hexagonal MoSi2, P at an interstitial site
functional: DD-RSH-CAM
distance from the P atom to its nearest neighbour, Si (charge +1): 2.04 Å